Simulation summary

Task: estimate the rev-vdW-DF2 result for As2B7InP6 (space group P3m1).
Answer: DOS near E_F (about ±0.4 eV) 0.116 states/eV per atom

Task: estimate the LDA result for AlInS6W (space group P-31c).
Answer: DOS near E_F (about ±0.4 eV) 0.336 states/eV per atom

Task: estimate the r²SCAN result for Fe2Nb3W (space group P4/mmm) (spins alternating (110) planes).
Answer: DOS near E_F (about ±0.4 eV) 0.934 states/eV per atom, largest local magnetic moment (spin contribution) 1.875 Bohr magnetons and energy relative to the ferromagnetically initialized state 139.9 meV per Fe atom

Task: estimate the mBEEF result for Ca2FeP2Ru3Si2 (space group Cm).
Answer: DOS near E_F (about ±0.4 eV) 0.481 states/eV per atom

Q: What does r²SCAN give for Mo9Ta2 (space group C2/m) (+0.75% shear strain between [001] and [010])?
A: The DOS near E_F (about ±0.4 eV) is 0.480 states/eV per atom, the strain energy is 0.299 meV/atom and the τ is 0.794 GPa.

Q: What does MS-B86bl give for IrSn (space group R-3m)?
A: The DOS near E_F (about ±0.4 eV) is 0.592 states/eV per atom.

Q: What does r2SCAN+rVV10 give for Fe2Ni7Pt3 (space group C2/m)?
A: The DOS near E_F (about ±0.4 eV) is 0.746 states/eV per atom, the spin polarization P close to the Fermi level is -59.40 % and the largest local magnetic moment (spin contribution) is 3.312 Bohr magnetons.

Q: What does vdW-DF-cx give for Mo3Se2SnTe6 (space group P3m1)?
A: The DOS near E_F (about ±0.4 eV) is 0.227 states/eV per atom.

Task: estimate the LDA result for GeSc2Te (space group P3m1) (P3m1 order with 38% unlike pairs).
Answer: DOS near E_F (about ±0.4 eV) 0.451 states/eV per atom

Task: estimate the HSE06 result for C8CoFeLa6 (space group P-1).
Answer: DOS near E_F (about ±0.4 eV) 0.267 states/eV per atom

Q: What does GFN1-xTB (tight binding) give for Ge5Si5C4 (space group R3m) (at 6 GPa)?
A: The DOS near E_F (about ±0.4 eV) is 0.179 states/eV per atom.

Task: estimate the OFR2 result for SrIn6Zn4 (space group P-6m2) (remark: doubtful).
Answer: DOS near E_F (about ±0.4 eV) 0.390 states/eV per atom

Q: What does PBEsol give for Ag4Au3Cu2Sb3 (space group P3m1) (remark: doubtful)?
A: The DOS near E_F (about ±0.4 eV) is 0.315 states/eV per atom.

Task: estimate the vdW-DF2 result for AlFe2Ge (space group P4/mmm) (P4/mmm order with 67% unlike pairs).
Answer: DOS near E_F (about ±0.4 eV) 0.889 states/eV per atom and largest local magnetic moment (spin contribution) 0.000 Bohr magnetons

Q: What does LDA give for Hf3N6SbTa2 (space group P3m1)?
A: The DOS near E_F (about ±0.4 eV) is 0.198 states/eV per atom.

Q: What does HSE06 give for MnPt2Ni8 (space group C2/m)?
A: The DOS near E_F (about ±0.4 eV) is 0.344 states/eV per atom, the spin polarization P close to the Fermi level is -37.61 % and the largest local magnetic moment (spin contribution) is 3.912 Bohr magnetons.

Q: What does PBEsol give for BaSr2CaMg4Co4Sn8 (space group I4/mmm)?
A: The DOS near E_F (about ±0.4 eV) is 0.608 states/eV per atom.

Task: estimate the LDA result for CuFeGa2Ir2Ti2 (space group P-4m2) (P-4m2 order with 100% unlike pairs).
Answer: DOS near E_F (about ±0.4 eV) 0.583 states/eV per atom

Q: What does SOGGA give for C3Cu2S3 (space group P-1) (at 12 GPa)?
A: The DOS near E_F (about ±0.4 eV) is 0.280 states/eV per atom.

Q: What does LDA give for HfGa2-type Al2Ti (+1.5% biaxial strain in the (001) plane)?
A: The DOS near E_F (about ±0.4 eV) is 0.470 states/eV per atom.

Q: What does PBEsol+D3(BJ) give for C8H6N2O2Te4 (space group P-1)?
A: The DOS near E_F (about ±0.4 eV) is 0.098 states/eV per atom.

Q: What does PBEsol give for plumbic oxide (PbO2) (space group Pnma) (-1.5% biaxial strain in the (010) plane) (remark: doubtful: the average over energy may be far from the value at the Fermi level itself, and can even change the other way)?
A: The DOS near E_F (about ±0.4 eV) is 0.542 states/eV per atom.

Task: estimate the PBEsol result for Co3CuSe4S4 (space group C2/m) (+1.5% shear strain between [010] and [100]).
Answer: DOS near E_F (about ±0.4 eV) 0.543 states/eV per atom, strain energy 0.308 meV/atom and τ 0.406 GPa

Task: estimate the r²SCAN result for CoNi2RuSi8 (space group R-3m) (at 3 GPa).
Answer: DOS near E_F (about ±0.4 eV) 0.240 states/eV per atom

Task: estimate the PBEsol result for FeMn5Pt6 (space group C2/m) (remark: doubtful).
Answer: DOS near E_F (about ±0.4 eV) 0.975 states/eV per atom, spin polarization P close to the Fermi level -4.86 % and largest local magnetic moment (spin contribution) 3.440 Bohr magnetons

Q: What does MS-B86bl give for HfIr8Mg3 (space group P3m1) (on the lattice of Mg3HfCo8)?
A: The DOS near E_F (about ±0.4 eV) is 0.442 states/eV per atom.

Q: What does PBEsol give for In2Ta3Te6 (space group R32)?
A: The DOS near E_F (about ±0.4 eV) is 0.428 states/eV per atom.

Q: What does LDA give for IrMnPt6 (space group I4/mmm) (+2.4% biaxial strain in the (001) plane)?
A: The DOS near E_F (about ±0.4 eV) is 1.121 states/eV per atom and the largest local magnetic moment (spin contribution) is 3.770 Bohr magnetons.

Experimentally, Fe5Ge3 (B8_2, P63/mmc) has an ordered moment of 1.3 μB (for Fe, 0 K, 2a site).
Q: What does PBEsol give for Fe5Ge3 (space group I4/mcm)?
A: The DOS near E_F (about ±0.4 eV) is 0.881 states/eV per atom, the spin polarization P close to the Fermi level is -54.43 % and the largest local magnetic moment (spin contribution) is 1.992 Bohr magnetons.

Q: What does r2SCAN+D3(BJ) give for Se8SnV2Zr (space group P-3m1) (spins alternating (0001) planes)?
A: The DOS near E_F (about ±0.4 eV) is 0.431 states/eV per atom, the largest local magnetic moment (spin contribution) is 1.501 Bohr magnetons and the total energy referenced to the ferromagnetically initialised calculation is -0.62 meV per V atom.

Task: estimate the HISS+SOC result for AlGa2N3Zr6 (space group C2/m).
Answer: DOS near E_F (about ±0.4 eV) 0.301 states/eV per atom

Task: estimate the OFR2 result for AlZn2 (space group Immm).
Answer: DOS near E_F (about ±0.4 eV) 0.322 states/eV per atom